{"compound": "ordered NiGe₀.₁₂₅Si₀.₈₇₅", "space_group": "Cm", "system": "(001) biaxial strain, ε = -1.6%", "method": "DFT (r2SCAN)", "unit cell dimension a [Å]": 11.03, "unit-cell parameter b [Å]": 6.558, "c-axis length [Å]": 5.248, "mass per unit volume [g/cm^3]": 6.466, "average nearest-neighbour interatomic distance [Å]": 2.267, "min. Ge–1NN distance [Å]": 2.313}
{"compound": "ordered BaZr₀.₅Ti₀.₅O₃", "space_group": "P4mm", "system": "(001) biaxial strain, ε = +3%", "method": "DFT-PBEsol", "remark": "without LO-TO splitting", "top zone-centre optical mode [cm^-1]": 665}
{"compound": "Cu₅Ni₂", "space_group": "C2/m", "system": "(001) biaxial strain, ε = +2.4%", "method": "CHGNet 0.3.0 (machine-learned potential)", "V/N [Å³/atom]": 11.6}
{"compound": "Ir₃Gd", "space_group": "Pm3̄m", "method": "DFT-PBEsol", "density of electronic states g(E) within roughly 0.2 eV on either side of the Fermi level [states/eV per atom]": 1.015, "mean magnitude of the group velocity on the Fermi surface [10⁵ m/s]": 4.255, "spin polarization near the Fermi level [%]": 13.21, "maximum site-projected spin moment [Bohr magnetons]": 6.743}
{"compound": "AsAlO₃", "space_group": "R3m", "system": "3 GPa", "method": "DFT (r2SCAN)", "conduction-band effective mass [m0]": 0.69}
{"compound": "SnSi2", "space_group": "I-4m2", "system": "+1.6% biaxial strain in the (110) plane", "method": "DFT (r2SCAN)", "remark": "without LO-TO splitting", "top zone-centre optical mode [cm^-1]": 437}
{"compound": "tungsten sulfoselenide", "system": "two-dimensional structure", "method": "DFT-PBE", "unit cell dimension a [Å]": 5.629, "average nearest-neighbour interatomic distance [Å]": 2.460, "vertical distance between the top and bottom atoms [Å]": 3.467, "min. W–1NN distance [Å]": 2.412, "distance from W to its farthest first-shell neighbor [Å]": 2.558}
{"compound": "LiCdCoF6", "space_group": "P-31c", "system": "no spin", "method": "LDA+U", "remark": "doubtful: it includes the strain energy of another functional's geometry", "ΔE vs. the FM-initialized calculation [meV per Co atom]": -661.4}
{"compound": "In2Ga5As7", "space_group": "P1", "method": "DFT (r2SCAN)", "V/N [Å³/atom]": 24.3}
{"compound": "Sn₅CdO₆", "system": "two-dimensional structure", "method": "DFT-PBE", "remark": "doubtful", "ionisation energy [eV]": 4.50}
{"compound": "Sr2Zr2O3Te3", "space_group": "Pmmm", "method": "SevenNet-0 (machine-learned potential)", "ΔHf [eV per atom]": -1.77}
{"compound": "ZnFeTe₂", "space_group": "R3m", "method": "DFT (LDA)", "remark": "not the ground state", "ΔHf [eV per atom]": 0.26}
{"compound": "AlIn₂P₂As", "space_group": "P3m1", "method": "PET-MAD-S 1.6 (machine-learned potential)", "remark": "without LO-TO splitting", "top zone-centre optical mode [cm^-1]": 384}
{"compound": "CuC₅As₃H₄S", "space_group": "P2₁", "system": "4 GPa", "method": "PBE+D3(BJ)", "mass per unit volume [g/cm^3]": 3.878, "average nearest-neighbour interatomic distance [Å]": 1.415, "average distance from the As site to its first coordination shell [Å]": 2.090}
{"compound": "InPt₆P", "space_group": "P4/mmm", "method": "PET-MAD-S 1.6 (machine-learned potential)", "elastic tensor component C44 [GPa]": 50.55, "ν_VRH": 0.411}
{"compound": "Ca₃PTaO₇", "space_group": "I4mm", "method": "DFT (LDA)", "remark": "doubtful: it includes the strain energy of another functional's geometry", "ΔHf [eV per atom]": -3.01}
{"compound": "WZrK₂O₆", "space_group": "P4/mmm", "system": "strained +3% in shear between [110] and [001]", "method": "PET-OMat-S (machine-learned potential)", "strain energy [meV atom⁻¹]": 2.862, "τ [GPa]": 2.231}
{"compound": "NiPdPtFe", "space_group": "Pmmm", "system": "(010) biaxial strain, ε = -0.75%", "method": "DFT (LDA)", "density of electronic states g(E) within roughly 0.2 eV on either side of the Fermi level [states/eV per atom]": 0.971, "mean magnitude of the group velocity on the Fermi surface [10⁵ m/s]": 3.022, "spin polarization near the Fermi level [%]": -55.93, "maximum site-projected spin moment [Bohr magnetons]": 3.105, "strain energy [meV atom⁻¹]": 1.278, "mean in-plane stress (negative in compression) [GPa]": -2.254}
{"compound": "cubic double perovskite barium yttrium tantalate", "experiment": "static permittivity 37.3 (ceramic, microwave frequency)", "method": "DFT-PBE", "ε(0)": 61.0}
{"compound": "HfSi3O8", "space_group": "C2", "system": "at 9 GPa", "method": "MACE-MPA-0 (machine-learned potential)", "V/N [Å³/atom]": 9.9}
{"compound": "ordered Mg₀.₅Zn₀.₅O", "space_group": "P4̄m2", "experiment": "Mg0.5Zn0.5O (alloy): band gap 4.5 eV (film, metastable solid solution)", "method": "PBE+U+D3(BJ)", "calculated energy band gap [eV]": 2.17}
{"compound": "TaCrS₄", "space_group": "P6̄m2", "method": "rev-vdW-DF2", "lowest optical phonon frequency at Γ (imaginary shown as negative) [cm^-1]": 28.01}
{"compound": "fluorite-type strontium chloride", "system": "(001) biaxial strain, ε = +2%", "method": "DFT-PBEsol", "reciprocal of the direction-averaged inverse hole effective mass [m0]": 0.998, "strain energy [meV atom⁻¹]": 5.367, "mean in-plane stress (negative in compression) [GPa]": 1.548}
{"compound": "gallium phosphate", "space_group": "C222₁", "system": "uniaxial strain ε = +1.6% along [010]", "method": "DFT (LDA)", "reciprocal of the direction-averaged inverse hole effective mass [m0]": 3.337}